| Formula | Symmetry | Functional | Volume [Å³/atom] |
|---|---|---|---|
| trigonal CuLi2Mg6 | #164 | r²SCAN | 19.3 |